Calculated properties

At the r²SCAN level, HfFe2In (space group P4/mmm, tetragonal) (remark: doubtful) shows a B_0 of 106 GPa.
At the GGA-PBEsol level, Lu2Ni2O7 (space group Fd-3m, cubic) shows an E_f of -2.10 eV/atom.